DFT results

We ran PBE+D3 on a sheet of Cd2ZnCl6 (+1.2% biaxial strain in its plane) and found that its energy relative to the unstrained cell is 1.621 meV/atom and its mean in-plane stress, positive in tension is 0.562 N/m.
We ran PET-MAD-S 1.6 (machine-learned potential) on SnGeSi2O8 in Imm2, No. 44 (uniaxially strained by +1.5% along [010]) and found that its energy relative to the unstrained cell is 2.737 meV/atom and its uniaxial stress, positive in tension is 6.177 GPa.
We ran DFT-LDA on Sc3GaO6 in R3 (+3.6% uniaxial strain along [1-100]) and found that its energy relative to the unstrained cell is 9.313 meV/atom and its uniaxial stress, positive in tension is 7.836 GPa.
When CuAu-ordered AlGaN2 in P-4m2 (-1% biaxial strain in the (001) plane) is calculated with DFT-LDA, the energy relative to the unstrained cell is 2.022 meV/atom and the mean in-plane stress, positive in tension is -2.853 GPa.
We ran CHGNet 0.3.0 (machine-learned potential) on rutile NiF2 in P42/mnm (+2% biaxial strain in the (001) plane) and found that its energy relative to the unstrained cell is 2.654 meV/atom and its mean in-plane stress, positive in tension is 1.871 GPa.
We ran PET-OMAD-S+D3(BJ) (machine-learned potential) on 2H ε-gallium monoselenide (uniaxial [11-20] strain of +2.4%, laterally clamped) and found that its energy relative to the unstrained cell is 3.756 meV/atom and its uniaxial stress, positive in tension is 2.148 GPa.
We ran PET-OMat-S (machine-learned potential) on AlMg in R-3m, No. 166 (uniaxially strained by +1% along [1-100]) and found that its energy relative to the unstrained cell is 0.436 meV/atom and its uniaxial stress, positive in tension is 0.747 GPa.
We ran PET-OMat-S (machine-learned potential) on WTi3O8 in P2/m (+0.75% shear strain between [010] and [001]) and found that its energy relative to the unstrained cell is -0.488 meV/atom and its shear stress is -0.078 GPa.